At the PET-MAD-S 1.6 (machine-learned potential) level, KVN2 in Fd-3m (remark: without LO-TO splitting) shows a maximum zone-center phonon frequency (no LO-TO splitting) of 1091 1/cm. At the rev-vdW-DF2 level, Ti3SSe3Te2 in #156 shows a volume of 23 Å3/atom.